With PET-MAD-S 1.6 (machine-learned potential), we obtain for VW3CN3 (space group P3m1) a lowest optical phonon at the zone centre (negative if imaginary) of 74.91 cm⁻¹.

With EAM (force field), we obtain for CoPt2Ni (space group R-3m) a lowest optical phonon at the zone centre (negative if imaginary) of 53.57 cm⁻¹.